otherwise bare Si(001)-2×1, band of the Ge-Cl stretch of Cl bonded to Ge (one mode per cell) at the reacting site before the step H* + Cl* → HCl(g) (at the two atoms of one dimer (Si-H and Ge-Cl)), 2.4 nm² per periodic cell by r²SCAN+rVV10 (remark: not checked against measurements; this method's intensities are noisy on Si and Ge, and weak ones by twofold or more) -> infrared band strength per cell for out-of-plane polarisation 16 km/mol
Q³ α-cristobalite SiO2(101) surface (4.9 SiOH nm⁻²), band of the skeletal bend at C bonded to two C and Si (mixed with the C-C stretch of CH bonded to two C; antisymmetric Si-O stretch of O bonded to two Si; one mode per cell) at the reacting site after the step O-H* + SiPh(OMe)3 → O-SiPh(OMe)2* + MeOH, 1.6 nm² per periodic cell by rev-vdW-DF2 (remark: not checked against measurements; the product may have lower forms) -> infrared band strength per cell for out-of-plane polarisation 100 km/mol